## Cr₅Os (P4/mmm, #123)
r2SCAN results
plasma frequency: 2.85 eV
rms Fermi velocity: 2.83 ×10⁵ m/s
resistivity times mean free path: 19.6 ×10⁻¹⁶ Ω m²
lowest plasma frequency: 2.26 eV
highest plasma frequency: 3.10 eV
resistivity times mean free path along best axis: 17.2 ×10⁻¹⁶ Ω m²

## Zr₆Ni₂₀P₁₃ (P6̄, #174)
r2SCAN results
plasma frequency: 1.66 eV
rms Fermi velocity: 1.63 ×10⁵ m/s
resistivity times mean free path: 33.7 ×10⁻¹⁶ Ω m²
lowest plasma frequency: 1.15 eV
highest plasma frequency: 2.38 eV
resistivity times mean free path along best axis: 17.9 ×10⁻¹⁶ Ω m²

## Y₃Rh₄Zn (R3̄m, #166)
r2SCAN results
plasma frequency: 4.66 eV
rms Fermi velocity: 6.90 ×10⁵ m/s
resistivity times mean free path: 16.6 ×10⁻¹⁶ Ω m²
lowest plasma frequency: 4.61 eV
highest plasma frequency: 4.76 eV
resistivity times mean free path along best axis: 15.9 ×10⁻¹⁶ Ω m²

## La2Pt2Sn (P4/mbm)
r2SCAN results
plasma frequency: 3.75 eV
rms Fermi velocity: 5.56 ×10⁵ m/s
resistivity times mean free path: 20.4 ×10⁻¹⁶ Ω m²
lowest plasma frequency: 3.32 eV
highest plasma frequency: 4.50 eV
resistivity times mean free path along best axis: 15.3 ×10⁻¹⁶ Ω m²